Simulation summary

| Crystal | Space group | System | Method | Net moment [μB per atom] |
|---|---|---|---|---|
| Co4Ni | Immm, #71 | (001) slab, 18.3 Å thin film | r²SCAN | 1.59 |